Q: What does r2SCAN give for monoclinic Al4GaInPd4 in C2/m?
A: The volume is 16.7 Å³ per atom.

Task: estimate the PBEsol result for rhombohedral As2Ga5N3 in R3m (+1% equibiaxial strain in (10-10)).
Answer: energy relative to the unstrained cell 2.187 meV/atom and mean in-plane stress, positive in tension 2.279 GPa

Q: What does HSE06 give for orthorhombic GeTe2 (germanium ditelluride) in Fdd2 ((001) in-plane biaxial strain of +3%, no out-of-plane cell relaxation)?
A: The theoretical band gap is 1.43 eV.
Measurements on GeTe2 (amorphous) find an optical gap of 0.85 eV (film, as-deposited, 100 nm thick, Tauc plot).

Task: estimate the PBEsol result for monoclinic AgAl5 in C2/m.
Answer: volume 16.2 Å³ per atom